Calculated properties

Co<sub>2</sub>VSiGe in Cmcm was studied in HISS, where its calculated bandgap energy equals 0.00 eV.